DFT results

| compound | symmetry | theory | D_calc [g/cc] | DOS at the Fermi level [per eV per atom] | observed |
|---|---|---|---|---|---|
| tetragonal NbP | I41md, tetragonal | DFT-PBEsol | 6.61 | 0.05 | density = 6.54 g/cm³ (tetragonal, theoretical density) |